Formula, Space group, Case, Method, Remark, Hole effective mass m_h* harmonically averaged over directions [mₑ]
Br2Te, P42/mnm, pressure: 2 GPa, rev-vdW-DF2, doubtful: the gap is so narrow that the bands may be inverted, 0.282
Hf2ZrO6, I4/mmm, at 4 GPa, PBEsol, doubtful, 0.704
AlInN2, P3m1, +1.5% strain applied along the [1-100] axis, GLLB-SC, -, 0.507
HfO5W, Pmn21, biaxially strained by +2% in the (010) plane, RPBE, -, 3.143